Calculated properties

triclinic SiO$_{2}$ (No. 1), +2% uniaxial strain along [100] by GLLB-SC (remark: doubtful) -> hole mass (harmonic mean over directions) 5.212 m_e
palmierite-type V$_{2}$Ba$_{3}$O$_{8}$, -1% biaxial strain in the (0001) plane by DFT (PBEsol) -> mean electron effective mass 1.97 electron masses
B2PAs (I-42d), +1.6% uniaxial strain along [001] by DFT (PBEsol) -> mean electron effective mass 0.30 electron masses
monoclinic LiH$_{4}$PCO$_{3}$ (No. 14), +1.2% uniaxial strain along [010] by r2SCAN+D3(BJ)-ATM (remark: doubtful: the cell may not be fully relaxed) -> hole mass (harmonic mean over directions) 3.958 m_e, energy relative to the unstrained cell 0.124 meV/atom, uniaxial stress, positive in tension 0.319 GPa
monoclinic MoNbTi$_{2}$Se$_{8}$ (No. 8) by r2SCAN+rVV10 -> density of states within about 0.4 eV of the Fermi level 0.455 states/eV per atom, spin polarisation near the Fermi level 18.28 %, largest spin moment on one atom 0.455 μB
orthorhombic NbTi$_{5}$ (No. 38), -1% uniaxial strain along [001] by SevenNet-0 (machine-learned potential) (remark: doubtful) -> volume 17 Å³ per atom
Ba2Bi2O5 (P21/c), +1.5% uniaxial strain along [010] by DFT-LDA -> mean electron effective mass 0.55 electron masses
tetragonal Ga$_{2}$Ir$_{4}$Sr$_{4}$SiGe (No. 107), +1.2% uniaxial strain along [100] by DFT (PBEsol) -> volume 23 Å³ per atom
triclinic C$_{10}$H$_{12}$As$_{2}$O$_{4}$ (No. 2) by r2SCAN+D3(BJ) -> mean electron effective mass 1.72 electron masses
orthorhombic Al$_{4}$GaAsSb$_{4}$ (No. 44) by PET-OMAD-S+D3(BJ) (machine-learned potential) -> elastic Debye temperature 279.4 K
tetragonal Ga$_{10}$PtLa$_{2}$ (No. 139) by MACE-MPA-0 (machine-learned potential) -> formation energy -0.6 eV per atom
orthorhombic PtMg$_{2}$Sr (No. 63) by DFT-LDA (remark: doubtful: it includes the strain energy of another functional's geometry) -> formation energy -0.6 eV per atom
orthorhombic YCa$_{3}$ (No. 65) by GAM -> volume 39 Å³ per atom
Ca2Ag4Zn3Ga (P-4m2) by DFT (PBEsol) (remark: doubtful) -> density of states within about 0.2 eV of the Fermi level 0.408 states/eV per atom
rhombohedral La$_{8}$P$_{3}$NS$_{3}$ (No. 166), -2% biaxial strain in the (10-10) plane by DFT (PBEsol) -> lattice constant c 19.66 Å, density 5.629 g/cm³, mean distance to the nearest neighbour 2.773 Å, shortest distance from S to its first shell of neighbours 2.887 Å, longest distance from S to its first shell of neighbours 2.947 Å, strain normal to the (10-10) plane 1.976 %
monoclinic AuCuV$_{10}$ (No. 12), +3% shear strain between [010] and [100] by HSE06 hybrid DFT -> density of states within about 0.4 eV of the Fermi level 0.664 states/eV per atom, energy relative to the unstrained cell 2.414 meV/atom, shear stress 1.971 GPa